{"formula": "TaHf3Si8", "sg": "C222, orthorhombic", "case": "neutral antisite Ta on the Hf sublattice (next to 4 Hf and 10 Si), 24-atom cell, from the pure elements", "xc": "LAK", "remark": "doubtful: it includes the strain energy of another functional's geometry", "formation energy E_f [eV]": 0.09}
{"formula": "ordered Zr0.5Ti1.5Te2P", "case": "neutral vacant Ti site (site 3 of 3) in a sheet, 20-atom cell, from the pure elements", "xc": "PBE", "remark": "doubtful: it includes the strain energy of another functional's geometry", "formation energy E_f [eV]": 3.45}
{"formula": "Ge2SbAsTe5", "sg": "P3m1, trigonal", "case": "neutral native Sb interstitial, 36-atom cell, from the pure elements", "xc": "optB88-vdW", "remark": "doubtful: it includes the strain energy of another functional's geometry", "formation energy E_f [eV]": 2.30}
{"formula": "ordered TiGa0.25Al0.75", "sg": "Cmmm, orthorhombic", "case": "neutral vacant Al site (next to 2 Al, 2 Ga and 8 Ti), 32-atom cell, from the pure elements", "xc": "PBEsol", "formation energy E_f [eV]": 2.66}
{"formula": "Sn2Ag3Au3", "sg": "Amm2, orthorhombic", "case": "neutral vacant Au site (site 1 of 2), 32-atom cell, from the pure elements", "xc": "r2SCAN+rVV10+SOC", "remark": "doubtful: it includes the strain energy of another functional's geometry", "formation energy E_f [eV]": 0.48}
{"formula": "Ta2ScYO8", "sg": "P2, monoclinic", "case": "neutral vacant O site (next to 2 Ta and 1 Y), 24-atom cell, from the pure elements", "xc": "PBEsol", "formation energy E_f [eV]": 5.98}
{"formula": "BiInSb2Te6", "sg": "Imm2", "case": "neutral Te vacancy (site 5 of 6), 30-atom cell, from the pure elements", "xc": "PBE", "formation energy E_f [eV]": 1.21}
{"formula": "PbGe3", "sg": "P-4m2, tetragonal", "case": "neutral vacant Pb site, 32-atom cell, Ge-rich", "xc": "r2SCAN", "remark": "doubtful: it includes the strain energy of another functional's geometry", "formation energy E_f [eV]": 2.79}
{"formula": "ZrTa2C3", "sg": "Pmmm", "case": "neutral C vacancy (site 1 of 4), 24-atom cell, from the pure elements", "xc": "PET-OMAD-S (machine-learned potential)", "formation energy E_f [eV]": 1.01}
{"formula": "MnInO3", "sg": "P6_3/mmc, hexagonal", "case": "neutral vacant Mn site, 30-atom cell, from the pure elements", "xc": "r2SCAN", "remark": "not the ground state; doubtful: it includes the strain energy of another functional's geometry", "formation energy E_f [eV]": 4.88}
{"formula": "ordered AgCl0.25I0.75", "sg": "P3m1, trigonal", "case": "neutral antisite Cl on the I sublattice (site 2 of 3), 32-atom cell, from the pure elements", "xc": "PBE+D3(BJ)", "remark": "doubtful: a reported test of magnetic order or of stability may not show what is said of it", "formation energy E_f [eV]": -0.15}
{"formula": "ordered Ga0.75Al0.25P0.75As0.25", "sg": "P3m1, trigonal", "case": "neutral vacant Ga site (next to 3 As and 1 P), 32-atom cell, from the pure elements", "xc": "LDA", "remark": "doubtful: it includes the strain energy of another functional's geometry", "formation energy E_f [eV]": 3.45}
{"formula": "ordered Sn0.1Ge0.9", "sg": "R3m, rhombohedral", "case": "neutral vacant Ge site (site 7 of 9), 30-atom cell, Sn-rich", "xc": "PBEsol", "formation energy E_f [eV]": 2.30}
{"formula": "Hf4CN3", "sg": "Cmmm, orthorhombic", "case": "neutral antisite C on the N sublattice (site 2 of 2), 32-atom cell, from the pure elements", "xc": "PBE", "formation energy E_f [eV]": 1.10}
{"formula": "ordered In0.5Al0.5As0.5P0.5", "sg": "P3m1, trigonal", "case": "neutral antisite P on the Al sublattice, 36-atom cell, from the pure elements", "xc": "SevenNet-0 (machine-learned potential)", "formation energy E_f [eV]": 1.67}
{"formula": "beta-trisilicon tetranitride", "case": "neutral native N interstitial, 28-atom cell, N-rich", "xc": "PBEsol", "remark": "doubtful: it includes the strain energy of another functional's geometry", "formation energy E_f [eV]": 4.74}